Calculated properties

At the B3LYP-D4/C-PCM with no outer waters level, Au(CH<sub>2</sub>N<sub>5</sub>)(OH)⁻ (aq) (linear, singlet, ligand bound by 1 ring N; ligand, in any protonation state: 5-aminotetrazolate) shows an O–H distance for the bond involving the most positive hydrogen atom of 0.969 Å, a zero-point vibrational energy of 171.0 kJ mol⁻¹ and a number of atoms coordinated to Au of 2.

According to B3LYP-D4/C-PCM with no outer waters, aqueous [Ca(C2H5O7P2)(H2O)6]⁻ (distorted capped trigonal prismatic, singlet, ligand bound by 1 phosphoryl O, protonated at alcohol O and phosphoryl O; ligand, in any protonation state: 1-hydroxyethane-1,1-diphosphonate) has an O–H distance for the bond involving the most positive hydrogen atom of 0.970 Å, a zero-point vibrational energy of 629.2 kJ mol⁻¹ and a number of atoms coordinated to Ca of 7.

At the B3LYP-D4/C-PCM with no outer waters level, the [Ce(C<sub>6</sub>H<sub>6</sub>O<sub>7</sub>)(H<sub>2</sub>O)<sub>5</sub>]²⁺ complex in water (square antiprismatic, singlet, ligand bound by 1 alcohol O and 2 carboxyl O, protonated at carboxyl O ×2; ligand, in any protonation state: citrate) shows an O–H distance for the bond involving the most positive hydrogen atom of 0.978 Å, a zero-point vibrational energy of 655.0 kJ mol⁻¹ and a number of atoms coordinated to Ce of 8.

According to B3LYP-D4/C-PCM with no outer waters, Hf(C<sub>2</sub>H<sub>3</sub>O<sub>2</sub>)<sub>2</sub>(OH)<sub>3</sub>(H<sub>2</sub>O)⁻ (aq) (pentagonal bipyramidal, singlet, ligand bound by 3 carboxyl O; ligand, in any protonation state: acetate) has an O–H distance for the bond involving the most positive hydrogen atom of 0.970 Å, a zero-point vibrational energy of 426.2 kJ mol⁻¹ and a number of atoms coordinated to Hf of 7.